Computed values

Task: estimate the r²SCAN result for Cl5 Dy3 S2 (space group Pnma, orthorhombic).
Answer: volume per atom 23.3 Å³ per atom

Q: What does r²SCAN give for In2 Sc1 Ti5 (space group Amm2, orthorhombic)?
A: The Fermi-level density of states is 0.60 per eV per atom.

Q: What does r²SCAN+rVV10 give for KNaTeCl6 (space group P312)?
A: The effective mass of conduction electrons within the a–b plane is 2.7 m0 and the conduction-band effective mass along c is 1.4 m0.

Task: estimate the r²SCAN+rVV10 result for Cs1 F1 Hf1 Se2 (space group P21/m, monoclinic).
Answer: m*_DOS (electrons) 4.3 m0, effective DOS Nc (T = 300 K) 2.2e+20 cm^-3, energy difference between the first and second conduction bands 0.35 eV, effective mass of a hole (m*h) 0.46 m0, density-of-states mass md* for holes 1.9 m0 and effective density of states in the valence band at room temperature 6.8e+19 cm^-3

Q: What does r²SCAN give for Ge4 Ir3 Y2 (space group Cmce, orthorhombic)?
A: The CIELAB lightness L* is 73, the colour parameter a* is 1, the CIE b* is 2 and the C* is 2.

Task: estimate the r²SCAN result for Mg1 S1 Sc3 (space group Pm-3m, cubic).
Answer: Vzz at the Sc nucleus -4.67 ×10²¹ V/m², asymmetry parameter of the electric field gradient at Sc 0.00, magnitude of CQ(Sc) 24.8 MHz, highest-frequency Sc NQR line 5.32 MHz, Vzz at the Mg nucleus 0.00 ×10²¹ V/m² and Vzz at the S nucleus 0.00 ×10²¹ V/m²

Task: estimate the r²SCAN result for Ca1 Fe1 O1 Se1 (space group Pnma, orthorhombic).
Answer: electron effective mass 3.80 m0

Task: estimate the r²SCAN+U result for Ag1 Cl6 Pu1 Tl2 (space group P21/c, monoclinic).
Answer: energy above the ground-state hull 30 meV per atom and ρ 5.50 g/cm^3

Q: What does r²SCAN+U give for perovskite SmTiO3?
A: The shear elastic modulus is 73.2 GPa, the elastic modulus is 194 GPa, the Poisson's ratio is 0.33, the ρ is 6.79 g/cm^3, the bulk modulus B is 187 GPa and the universal elastic anisotropy index is 0.23.

Q: What does r²SCAN give for Cu1 Rh1 Si2 Sr1 (space group I-4m2, tetragonal)?
A: The Im ε_inter at ħω = 0.5 eV is 63, the Im ε_inter at ħω = 0.75 eV is 44, the Im ε_inter at ħω = 1 eV is 26, the Im ε_inter at ħω = 1.25 eV is 13, the Im ε_inter at ħω = 1.5 eV is 11 and the Im ε_inter at ħω = 2 eV is 5.7.

Q: What does r²SCAN give for Mn2 Ta1 V1 (space group Pmma, orthorhombic)?
A: The average QTAIM charge of Ta is 0.63 e, the average QTAIM charge of V is 0.72 e and the average QTAIM charge of Mn is -0.67 e.

Task: estimate the r²SCAN result for Ru2Sb3Te (space group Pm).
Answer: free-carrier plasma frequency 1.66 eV, vF,rms 3.54 ×10⁵ m/s, resistivity–mean free path product (ρλ) 65.9 ×10⁻¹⁶ Ω m², minimum plasma frequency 0.77 eV, max. plasma freq. 2.54 eV and best-axis ρλ 28.5 ×10⁻¹⁶ Ω m²

Q: What does r²SCAN give for Ag1 Ge2 Se4 Sn1 (space group Fmm2, orthorhombic)?
A: The DOS(EF) (with SOC) is 0.32 per eV per atom.

Q: What does r²SCAN give for double perovskite La2MgGeO6?
A: The splitting of the top two valence bands is 0.12 eV.

Q: What does r²SCAN+rVV10 give for ottemannite tin sesquisulfide?
A: The conduction-band effective mass along c is 0.44 m0, the me*[010] is 0.58 m0 and the electron m* (∥ a) is 1.8 m0.

Q: What does r²SCAN give for TlBSe3 (space group Cc)?
A: The mean Tl Bader volume is 31.8 Å3, the mean B Bader volume is 6.5 Å3 and the mean Se Bader volume is 29.1 Å3.

Task: estimate the r²SCAN result for Ca1 Ga1 Ir1 (space group Imma, orthorhombic).
Answer: maximum ρλ over the transport axes 20.7 ×10⁻¹⁶ Ω m²

Q: What does r²SCAN give for Ni2 Pt1 Si1 (space group I4/mcm, tetragonal)?
A: The Ni 3d partial density of states at the Fermi level per eV per Ni atom is 0.35, the Pt 5d partial density of states at the Fermi level per eV per Pt atom is 0.19 and the Si 3p partial density of states at the Fermi level per eV per Si atom is 0.074.

Task: estimate the r²SCAN result for Hf6RhAs2 (space group P-62m).
Answer: spectral width of the indefinite-permittivity range 0.00 eV and mean interband ε″ (800–2500 nm) 30

Q: What does r²SCAN+rVV10 give for Ni1 S5 Ta1 (space group Cmcm, orthorhombic)?
A: The dNN(Ni–S) is 2.25 Å and the dNN(Ta–S) is 2.48 Å.

Task: estimate the r²SCAN result for C1 Ge1 Ta2 (space group P63/mmc, hexagonal).
Answer: elastic constant C11 322 GPa, elastic constant C12 164 GPa, elastic constant C13 178 GPa, elastic constant C33 346 GPa and elastic constant C44 195 GPa

Task: estimate the r²SCAN+U+rVV10 result for TiCl3 (space group C2/c).
Answer: shear elastic modulus 10.8 GPa, elastic modulus 27.1 GPa, Poisson's ratio 0.26, ρ 2.65 g/cm^3, bulk modulus B 16.9 GPa and universal elastic anisotropy index 1.8
As measured, TiCl3 (hexagonal) has a density of 2.64 g/cm³ (298 K).

Q: What does r²SCAN give for SrCaO2 (space group P4/mmm)?
A: The electron effective mass is 0.56 m0.

Task: estimate the HSE06 result for MnAl2I6Br2 (space group C2/m).
Answer: computed smallest direct band-gap energy Eg,dir 3.94 eV and computed band gap including spin-orbit coupling 3.69 eV

Q: What does r²SCAN give for Ba8PdPt2Au (space group P2/m)?
A: The K0 is 22 GPa.

Task: estimate the r²SCAN result for Ca3 Rh2 Sb3 (space group Cmcm, orthorhombic).
Answer: 4d orbital population per Rh atom (occupied states) 8.7, occupied Rh 4d band centre relative to EF -2.28 eV, 5s orbital population per Sb atom (occupied states) 1.7, occupied Sb 5s band centre relative to EF -9.77 eV, 5p orbital population per Sb atom (occupied states) 4.0 and occupied Sb 5p band centre relative to EF -3.09 eV

Task: estimate the r²SCAN result for Ca1 La2 Mg2 (space group Cmcm, orthorhombic).
Answer: maximum ρλ over the transport axes 39.6 ×10⁻¹⁶ Ω m² and current spin polarization -8 %

Task: estimate the r²SCAN result for Li5 O4 Tl1 (space group P42/nmc, tetragonal).
Answer: E_form -1.72 eV atom⁻¹

Task: estimate the r²SCAN result for BaAu10Bi (space group Pmmm).
Answer: K0 106 GPa

Task: estimate the r²SCAN shifted to the HSE06 gap result for Cs1 F6 Rh1 Tl1 (space group P312, trigonal).
Answer: no(589 nm) 0.47 and refractive index along the c axis at 589 nm 1.64

Q: What does r²SCAN give for MgZnSi2P4 (space group I-4)?
A: The ab-plane hole mass is 0.60 m0 and the effective hole mass along the crystallographic c axis is 0.45 m0.

Task: estimate the r²SCAN result for TiTaNb4 (space group C2/m).
Answer: maximum ρλ over the transport axes 8.14 ×10⁻¹⁶ Ω m²